Simulation summary

1. Ga6NP3As2 (Pm, monoclinic), point defect Hg_Ga (site 5 of 6), substitution level 1/12: MS0 calculated widest gap near the Fermi level 0.245 eV, calculated gap between filled and empty levels 0.000 eV
2. Hf3Ta3ZrV2 (R3, rhombohedral): PET-OMat-S (machine-learned potential) shear modulus (Hill average) 33.67 GPa, Young's modulus (Hill average) 92.78 GPa, highest zone-centre vibration of the computed cell 195.1 cm⁻¹, energy of mixing from HfTaZr and HfTaV in the P3m1 structure -15.42 meV/atom, Poisson's ratio (Hill average) 0.378, longitudinal speed of sound in a polycrystal 3.737 km/s
3. La4Te7 (Cmm2, orthorhombic), point defect I_Te (5-fold site), substitution level 1/21: BEEF-vdW density of states within about 0.4 eV of the Fermi level 0.232 states/eV per atom
4. CuIrS2, slab model of the (11-20) surface, thickness: approx. 14 Å, indexing: ordered cell, substitution: Ru for outermost Ir: DFT-HSE06 (remark: doubtful: this k-mesh is coarse for a metal) work function 4.89 eV
5. r-TiAl2, point defect Ta_Ti, substitution level 1/8: DFT-PBEsol substitution energy 0.57 eV
6. ScZr3Sn2 (P-4m2, tetragonal), point defect Si_Sn, substitution level 1/8: DFT (LDA) (remark: doubtful: it includes the strain energy of another functional's geometry) substitution energy -0.48 eV
7. MgCdHg3S5 (R3m, rhombohedral), point defect Se_S (next to 1 Cd and 3 Hg), substitution level 1/20: DFT-HSE06 calculated widest gap near the Fermi level 1.020 eV, calculated gap between filled and empty levels 1.020 eV
8. Mg6InGa5(0 1 0) (C2/m, monoclinic), film 12.9 angstroms in thickness: DFT-r2SCAN work function 3.83 eV
9. CuGe2P3 (Cc, monoclinic): DFT-r2SCAN lattice constant a 6.534 Å, lattice constant b 11.35 Å, lattice constant c 6.551 Å
10. Mn2Rh3Ge(0 1 0) (Cmmm, orthorhombic), film 19.2 angstroms in thickness: DFT-r2SCAN density of states within about 0.2 eV of the Fermi level 0.391 states/eV per atom, spin polarisation near the Fermi level 32.65 %, largest spin moment on one atom 4.233 μB
11. Co2Ni3Cu (P4/mmm, tetragonal): DFT-PBEsol lattice constant a 2.450 Å, lattice constant c 10.52 Å, density 9.405 g/cm³, mean distance to the nearest neighbour 2.429 Å, mean distance from Cu to its 12 nearest neighbours 2.488 Å
12. La6RuIr2Rh (R3, rhombohedral), point defect V_Ir^× (next to 6 La and 1 Rh), 30-atom supercell: DFT-HSE06 density of states within about 0.4 eV of the Fermi level 0.498 states/eV per atom
13. anti-ThCr2Si2-type La2BiO2, point defect C_O, substitution level 1/10: DFT-PBEsol (remark: doubtful: this method may have relaxed the cell to another structure than the given one) density of states within about 0.4 eV of the Fermi level 0.368 states/eV per atom
14. BaPdGa (P213), (001) surface, 10.2 Å film: DFT-HSE06 calculated band gap 0.00 eV
15. SrMg2Rh2 (P4/mbm, tetragonal): DFT-r2SCAN density of states within about 0.2 eV of the Fermi level 0.304 states/eV per atom
16. CaIr2Zn4(1 0 1) (I4/mmm, tetragonal), film 4.1 angstroms in thickness: DFT-r2SCAN mean distance to the nearest neighbour 2.553 Å, distance between the film's outermost nuclei 2.726 Å, shortest distance between two atoms 2.507 Å
17. MoMnNi14 (P4/mmm, tetragonal): DFT-PBEsol density of states within about 0.4 eV of the Fermi level 1.490 states/eV per atom, spin polarisation near the Fermi level -17.18 %, largest spin moment on one atom 2.974 μB
18. Al2Ge2O7(0 1 0) (P2_1/c, monoclinic), film 14.4 angstroms in thickness: DFT (LDA) ionization energy 8.08 eV
19. LiAlTe2 (I-42d), Ga substituting for Al, 1 in 16: DFT-HSE06 substitution energy 0.42 eV
20. Sc3Pd2Cu (P-3m1): MACE-MPA-0 (machine-learned potential) lowest optical phonon at the zone centre (negative if imaginary) 54.34 cm⁻¹
21. MgV4GaC2(11-20) (P-6m2, hexagonal), film 4.4 angstroms in thickness: r2SCAN+D3(BJ)-ATM surface energy 2.72 J/m2
22. ZrTiSe4 (P2/m, monoclinic), point defect Ta_Zr, substitution level 1/4: vdW-DF-cx (remark: doubtful: it includes the strain energy of another functional's geometry) substitution energy 1.59 eV
23. Co3Si(1 1 0) (Cmcm, orthorhombic), film 14.2 angstroms in thickness: r2SCAN+rVV10 work function 4.43 eV
24. Au4In3Sb (I4/mmm, tetragonal): TM (remark: doubtful) density of states within about 0.4 eV of the Fermi level 0.346 states/eV per atom
25. Pt4Ni (C2/m, monoclinic): DFT-PBEsol (remark: doubtful: the average over energy may be far from the value at the Fermi level itself, and can even change the other way) density of states within about 0.4 eV of the Fermi level 1.453 states/eV per atom
26. Ti2ZnAl3 (Cmmm, orthorhombic): vdW-DF3-opt1 (remark: doubtful: it includes the strain energy of another functional's geometry) energy of formation -0.40 eV/atom
27. Sr2CaIr (Pnma, orthorhombic), point defect Co_Ir, substitution level 1/8: DFT-PBEsol substitution energy 1.73 eV
28. BaPb2F5I(1 0 0) (P4/nmm, tetragonal), film 12.0 angstroms in thickness: HISS electron affinity 3.08 eV
29. TaNbSi3C5 (P3m1, trigonal), point defect Ta_i^×, 40-atom supercell: DFT-r2SCAN largest shift of a host atom 1.564 Å
30. Ga4P2NSb (Cm, monoclinic): vdW-DF2 calculated band gap 0.00 eV
31. alpha-BaZrP2O8 (C2/m, monoclinic), point defect Cl_O (site 2 of 3), substitution level 1/32: HISS calculated widest gap near the Fermi level 5.681 eV, calculated gap between filled and empty levels 0.849 eV, net spin moment of the cell 1 μB, largest spin moment on one atom 0.203 μB
32. La2Pt4AlGe3 (P-4m2, tetragonal), point defect Pt_Ge^× (4-fold site), 30-atom supercell: DFT-r2SCAN density of states within about 0.4 eV of the Fermi level 0.529 states/eV per atom